{"compound": "amorphous HfO₂ with 6.7×10¹⁴ OH/cm²", "system": "reaction [C6H4FN]H* + Hf(NMe2)4 → [C6H4FN]Hf(NMe2)3* + HNMe2 (Hf(NMe2)4 = tetrakis(dimethylamido)hafnium) at a full inhibitor layer of FC6H4NH2 (bound by FC6H4NH2 + OH* → C6H5NF* + H2O; 3.3 per nm²), 1.19 nm² cell, gas at 10 Pa", "method": "transition-state theory on r2SCAN+rVV10", "remark": "not checked against measurements; an unconfirmed saddle; one patch of a glass that a learned potential made; other bonds change too; with estimated vibrations", "log10(r_net / s⁻¹) per site at 150 °C, competing reactions neglected": -12.1, "log10(r_net / s⁻¹) per site at 250 °C, competing reactions neglected": -11.2, "log10(r_net / s⁻¹) per site at 350 °C, competing reactions neglected": -10.6}
{"compound": "amorphous RuO₂ film on Ru(0001) bearing 3.8 OH/nm² (model of the native oxide on Ru)", "system": "bis(ethylcyclopentadienyl)ruthenium adsorbed on a full inhibitor layer of acetic acid (bound by AcOH + OH* → C2H3O2* + H2O; 3.8 per nm²), less one molecule per cell,, 1.57 nm² cell", "method": "transition-state theory on optB88-vdW//r2SCAN+rVV10", "remark": "not checked against measurements; a better pose may have been missed; its electronic state is in doubt; one patch of a glass that a learned potential made; the reference layer relaxed to a lower form; with estimated vibrations", "activation energy of non-dissociative desorption at 250 °C (Arrhenius) [eV]": 1.01, "decadic logarithm of the molecular desorption rate constant in s⁻¹ at 150 °C": 6.2, "decadic logarithm of the molecular desorption rate constant in s⁻¹ at 250 °C": 8.5, "decadic logarithm of the molecular desorption rate constant in s⁻¹ at 350 °C": 10.0}
{"compound": "bare cubic TaN(100), distorted", "system": "dichlorobis(cyclopentadienyl)hafnium adsorbed, 1.54 nm² cell", "method": "transition-state theory on rev-vdW-DF2//r2SCAN+rVV10", "remark": "not checked against measurements; a structure isn't fully relaxed; its electronic state is in doubt; the ideal slab's distortion is peculiar to this cell", "activation energy of non-dissociative desorption at 250 °C (Arrhenius) [eV]": 2.12, "decadic logarithm of the molecular desorption rate constant in s⁻¹ at 150 °C": -6.6, "decadic logarithm of the molecular desorption rate constant in s⁻¹ at 250 °C": -1.8, "decadic logarithm of the molecular desorption rate constant in s⁻¹ at 350 °C": 1.5, "decadic logarithm of the molecular desorption rate constant in s⁻¹ at 450 °C": 3.8}
{"compound": "amorphous Al₂O₃ with 7.2×10¹⁴ OH/cm²", "system": "reaction O-H* + MoO2Cl2 → O-MoO2Cl* + HCl at a full inhibitor layer of (dimethylamino)dimethyl(3,3,3-trifluoropropyl)silane (bound by SiMe2(C2H4CF3)(NMe2) + H* → SiC5H10F3* + C2H7N; 1.8 per nm²), less one molecule per cell,, 1.11 nm² cell", "method": "r2SCAN+rVV10", "remark": "not checked against measurements; one patch of a glass that a learned potential made; the slab has a lower form", "transition-state energy relative to the separated reactants [eV]": -0.67, "barrier height measured from the adsorbed state [eV]": 0.85, "energy change of reaction from isolated reactants to adsorbed products [eV]": -0.90, "reaction energy including product desorption, relative to the separated reactants [eV]": -0.72}
{"compound": "bare Cu(111)", "system": "reaction Hf(NMe2)4 → Hf(NMe2)3* + NMe2* (Hf(NMe2)4 = tetrakis(dimethylamido)hafnium) at a full inhibitor layer of butyltrihydroxysilane (bound by Si(nBu)(OH)3 → SiC4H11O3* + ½ H2; 5.4 per nm²), less one molecule per cell,, 1.48 nm² cell, gas at 10 Pa", "method": "transition-state theory on r2SCAN+rVV10", "remark": "not checked against measurements; a surface atom is drawn up, over an unknown barrier; from a constrained structure, not a true saddle; the inhibitors move aside, over an unknown barrier; the reference layer relaxed to a lower form; with estimated vibrations", "log10(A / s⁻¹) for the reaction from the adsorbed state at 250 °C": 9.9, "log10 of the first-order rate constant for reaction of the adsorbed species, in s⁻¹, at 250 °C": -31.3}
{"compound": "hexagonal-phase La₂O₃(0001) hydroxylated to 10.0 OH groups/nm²", "system": "reaction MoCl5 → MoCl4* + Cl* at a full inhibitor layer of aniline (bound by aniline + OH* → C6H6N* + H2O; 3.3 per nm²), less one molecule per cell,, 1.20 nm² cell", "method": "HSE06-D3(BJ)//r2SCAN+rVV10", "remark": "not checked against measurements; a product has no bond to the surface, and might desorb; a surface atom is drawn up, over an unknown barrier; other bonds change too; the slab has a lower form; the surface has many forms, and lower ones may exist", "energy change of reaction from isolated reactants to adsorbed products [eV]": -4.09}
{"compound": "clean TiC(100) surface", "system": "reaction C4H9S* → C4H9* + S* at a full inhibitor layer of butanethiol (bound by BuSH → C4H9S* + H*; 2.5 per nm²), 1.21 nm² cell", "method": "optB88-vdW//r2SCAN+rVV10", "remark": "r2SCAN+rVV10 missed its lab check on layers' densities and losses", "E_a [eV]": 0.65}
{"compound": "pristine W(110)", "system": "reaction Hf(NMe2)4 → C8H23HfN4* + H* (by C-H scission; Hf(NMe2)4 = tetrakis(dimethylamido)hafnium) at a full inhibitor layer of pentanenitrile (bound by BuCN → C5H8N* + ½ H2; 2.7 per nm²), less one molecule per cell,, 1.48 nm² cell", "method": "optB88-vdW//r2SCAN+rVV10", "remark": "not checked against measurements; other bonds change too", "energy change of reaction from isolated reactants to adsorbed products [eV]": -1.76}
{"compound": "methylated a-SiO₂ slab modeling SiOCH, bearing 2.8 Si-CH₃ groups and 1.4 OH groups per nm²", "system": "reaction O-H* + TiI4 → O-TiI3* + HI at a full inhibitor layer of (dimethylamino)trimethylsilane (bound by SiMe3(NMe2) + H* → SiC3H9* + C2H7N; 0.7 per nm²), 1.45 nm² cell, gas at 10 Pa", "method": "transition-state theory on optB88-vdW//r2SCAN+rVV10", "remark": "not checked against measurements; one patch of a glass that a learned potential made; the slab may have a lower form; with estimated vibrations", "Arrhenius activation energy for reaction from the adsorbed state (400 °C) [eV]": 0.93, "log10 of the first-order rate constant for reaction of the adsorbed species, in s⁻¹, at 400 °C": 6.3, "base-10 logarithm of the reverse rate coefficient in s⁻¹ at 400 °C": 8.7, "Arrhenius activation energy of the gaseous product's desorption step, 400 °C [eV]": 0.37, "decadic logarithm of the rate constant for release of the gaseous product from the surface in s⁻¹ at 400 °C": 11.3, "log10 of the reactive sticking coefficient at 400 °C": -6.0}
{"compound": "pristine Mo(110)", "system": "reaction Ta(NtBu)(NMe2)3 → Ta(NtBu)(NMe2)2* + NMe2* (Ta(NtBu)(NMe2)3 = (tert-butylimido)tris(dimethylamido)tantalum) at a full inhibitor layer of (dimethylamino)trimethylsilane (bound by SiMe3(NMe2) → SiC5H14N* + ½ H2; 2.0 per nm²), less one molecule per cell,, 1.54 nm² cell, gas at 10 Pa", "method": "transition-state theory on optB88-vdW//r2SCAN+rVV10", "remark": "not checked against measurements; the product can fall back, so it assumes a further step that takes 1 s; with estimated vibrations", "log10(r_net / s⁻¹) per site at 150 °C, competing reactions neglected": -3.2, "log10(r_net / s⁻¹) per site at 250 °C, competing reactions neglected": -2.4, "log10(r_net / s⁻¹) per site at 350 °C, competing reactions neglected": -1.9}
{"compound": "H-passivated Si(110) with a single H bonded to every outermost Si atom", "system": "GeCl4 adsorbed, 1.25 nm² cell", "method": "ωB97M-V//r2SCAN+rVV10", "remark": "not checked against measurements", "adsorption energy of the intact molecule, negative when bound [eV]": -0.38}
{"compound": "wurtzite-type CoO(0001) surface with a bridging OH coverage of 5.7 nm⁻² (model of the native oxide of Co)", "system": "reaction Mo(PhEt)2 → C16H19Mo* + H* (by C-H scission; Mo(PhEt)2 = bis(ethylbenzene)molybdenum), 1.40 nm² cell, gas at 10 Pa", "method": "transition-state theory on optB88-vdW//r2SCAN+rVV10", "remark": "r2SCAN+rVV10 missed its lab check on sticking probabilities; a lower path may exist; a spin crossing wasn't calculated; a structure isn't fully relaxed; this method nearly closes the oxide's gap; with estimated vibrations", "log10 of the first-order rate constant for reaction of the adsorbed species, in s⁻¹, at 250 °C": -1.0}
{"compound": "clean TiN(100) surface", "system": "reaction Ru(tmm)(CO)3 → Ru(tmm)(CO)2* + CO* (Ru(tmm)(CO)3 = tricarbonyl(trimethylenemethane)ruthenium) at a full inhibitor layer of CF3C2H4SH (bound by CF3C2H4SH → C3H4SF3* + ½ H2; 5.6 per nm²), less one molecule per cell,, 1.78 nm² cell, gas at 10 Pa", "method": "transition-state theory on optB88-vdW//r2SCAN+rVV10", "remark": "not checked against measurements; a structure isn't fully relaxed; from a constrained structure, not a true saddle; with estimated vibrations", "log10 of the reactive sticking coefficient at 250 °C": -30.6}
{"compound": "clean Ru(0001) vs. amorphous InGaZnO₄ with 6.9 OH/nm²", "system": "initial uptake of (1-ethyl-1,4-cyclohexadiene)(ethylbenzene)ruthenium with no inhibitor, precursor at 10 Pa", "method": "transition-state theory on r2SCAN+rVV10 (no better than guessing on published processes)", "remark": "this method missed its lab check on sticking probabilities; first steps on ideal surfaces, not a film's selectivity; one patch of a glass that a learned potential made; the limits are for a further step that takes 1 s or no time; the slab has a lower form; this approach missed its lab check on selectivity; uptake on InGaZnO4 may be too low; uptake on Ru(0001) may be too high", "lower limit of log10 of the uptake-rate ratio Ru(0001)/InGaZnO₄ at 150 °C": 6.2, "lower limit of log10 of the uptake-rate ratio Ru(0001)/InGaZnO₄ at 250 °C": 6.2, "lower limit of log10 of the uptake-rate ratio Ru(0001)/InGaZnO₄ at 350 °C": 6.3, "upper bound of log_10(r_Ru(0001)/r_InGaZnO₄), r = uptake rate, at 150 °C": 8.9, "upper bound of log_10(r_Ru(0001)/r_InGaZnO₄), r = uptake rate, at 250 °C": 9.6, "upper bound of log_10(r_Ru(0001)/r_InGaZnO₄), r = uptake rate, at 350 °C": 8.9}
{"compound": "amorphous Si₃N₄ film surface with NH₂ and NH site densities of 4.3 and 4.3 nm⁻², respectively", "system": "tricarbonyl(1,3-cyclohexadiene)ruthenium adsorbed on a full inhibitor layer of acetic acid (bound by AcOH + NH2* → C2H3O2* + NH3; 4.3 per nm²), 1.16 nm² cell", "method": "ωB97M-V//r2SCAN+rVV10", "remark": "not checked against measurements; one patch of a glass that a learned potential made; the slab has a lower form", "adsorption energy of the intact molecule, negative when bound [eV]": -0.88}
{"compound": "pristine Ru(0001)", "system": "reaction [C6H8]H* + RuO4 → [C6H8]ORuO2(OH)* at a full inhibitor layer of 1-hexyne (bound by BuCCH → C6H9* + ½ H2; 6.3 per nm²), 1.57 nm² cell", "method": "r2SCAN+rVV10", "remark": "an unconfirmed saddle", "Bader atomic charge of the C atom taking part in the reaction, at the transition state [e]": -0.09, "Bader atomic charge of the H atom taking part in the reaction, at the transition state [e]": 0.45}
{"compound": "H-passivated 4H-SiC(0001) with one H atom per top-layer Si", "system": "MoF6 adsorbed, 0.98 nm² cell", "method": "r2SCAN+rVV10", "remark": "an electron probably moves on adsorption; on the hexagonally stacked one of this polytype's two terraces", "shortest F–H distance between the molecule and the surface (F in the molecule, H in the surface) [Å]": 2.64, "Bader net charge of the adsorbate [e]": -0.06}
{"compound": "hydroxylated rutile SnO2(110), with 4.7 terminal OH and 4.7 bridging OH per nm²", "system": "tetrakis(dimethylamido)hafnium adsorbed on a full inhibitor layer of (dimethylamino)trimethylsilane (bound by SiMe3(NMe2) + H* → SiC3H9* + C2H7N; 2.3 per nm²), 1.29 nm² cell", "method": "r2SCAN+rVV10", "remark": "sensitive to the slab's thickness", "nearest-neighbour distance from the molecule's Hf to inhibitor H [Å]": 3.00, "Δz of the precursor's Hf from the undisturbed layer's top heavy atom, positive above it [Å]": 3.8, "Bader net charge of the adsorbate [e]": 0.10}
{"compound": "amorphous MoO₃ slab with a surface OH density of 4.1 per nm², modeling the native oxide on molybdenum", "system": "reaction C6H11O* + H2 → C6H12O + H* at a full inhibitor layer of 3-hexyne (bound by hexyne + H* → C6H11*; 2.7 per nm²), 1.46 nm² cell, gas at 10 Pa", "method": "transition-state theory on optB88-vdW//r2SCAN+rVV10", "remark": "r2SCAN+rVV10 missed its lab check on layers' densities and losses; one patch of a glass that a learned potential made; with estimated vibrations", "log10 of the first-order rate constant for reaction of the adsorbed species, in s⁻¹, at 250 °C": -10.0}
{"compound": "hydroxylated m-ZrO₂(-111) with 4.5 bridging OH/nm²", "system": "reaction [C4H9S]* + Zr(NMe2)4 → NMe2* + [C4H9S]Zr(NMe2)3 (Zr(NMe2)4 = tetrakis(dimethylamido)zirconium) at a full inhibitor layer of butanethiol (bound by BuSH + OH* → C4H9S* + H2O; 3.0 per nm²), 1.33 nm² cell", "method": "rev-vdW-DF2//r2SCAN+rVV10", "remark": "not checked against measurements", "reaction energy including product desorption, relative to the separated reactants [eV]": 0.74}
{"compound": "Si0.5Ge0.5(100), with OH on each dimer's Si and H on its Ge, on alternate sides of the row", "system": "reaction O-[C3H9Si]* + MoO2Cl2 → O-MoOCl2(O[C3H9Si])* at a full inhibitor layer of (dimethylamino)trimethylsilane (bound by SiMe3(NMe2) + H* → SiC3H9* + C2H7N; 3.3 per nm²), 1.22 nm² cell", "method": "rev-vdW-DF2//r2SCAN+rVV10", "remark": "not checked against measurements; one random arrangement of the alloy", "energy change of reaction from isolated reactants to adsorbed products [eV]": 0.86}
{"compound": "hydroxylated wurtzite ZnO(0001), with 5.6 bridging OH per nm²", "system": "reaction O-H* + MoCl5 → O-MoCl4* + HCl, 1.08 nm² cell", "method": "rev-vdW-DF2//r2SCAN+rVV10", "remark": "r2SCAN+rVV10 missed its lab check on barriers; a higher saddle may lie on the way; the polar slab has an unscreened field; the saddle may be that of another motion", "transition-state energy relative to the separated reactants [eV]": -2.75}
{"compound": "pristine Ir(111)", "system": "HfCl4 adsorbed on a full inhibitor layer of butanethiol (bound by BuSH → C4H9S* + ½ H2; 5.7 per nm²), less one molecule per cell,, 1.59 nm² cell", "method": "transition-state theory on optB88-vdW//r2SCAN+rVV10", "remark": "not checked against measurements; with estimated vibrations", "activation energy of non-dissociative desorption at 250 °C (Arrhenius) [eV]": 0.76, "decadic logarithm of the molecular desorption rate constant in s⁻¹ at 150 °C": 8.2, "decadic logarithm of the molecular desorption rate constant in s⁻¹ at 250 °C": 10.0, "decadic logarithm of the molecular desorption rate constant in s⁻¹ at 350 °C": 11.1}